{"compound": "AgCuTl₂Cl₆", "space_group": "I4/mmm", "method": "DFT-LDA", "remark": "doubtful: it includes the strain energy of another functional's geometry", "ΔE_f [eV per atom]": -0.9}
{"compound": "Ca₄Al₂N", "system": "film with its surfaces parallel to the (110) planes, ca. 8 Å thick, in the ordered crystal's own setting, outermost Ca sites occupied by Mg", "method": "DFT (r2SCAN)", "E_vac − E_F [eV]": 3.4}
{"compound": "(112̄0)-oriented Sr₂Ca₄La surface", "space_group": "P3m1", "system": "d_slab = 5.8 Å", "method": "DFT (PBEsol)", "E_vac − E_F [eV]": 2.7}
{"compound": "WSSe", "space_group": "P-6m2", "system": "Br substituting for S, 1 in 8", "method": "r²SCAN+D3(BJ)", "lattice parameter a [Å]": 3.248, "c-axis length [Å]": 12.81, "mean dopant-site bond length (CN = 3) [Å]": 2.664, "relative variation of the volume per atom [%]": 1.599}